r2SCAN+rVV10 run on trigonal Zr5Se6Te4 in P-3m1, No. 164, +1% biaxial strain in the (0001) plane finished: average volume per atom = 28 Å³ per atom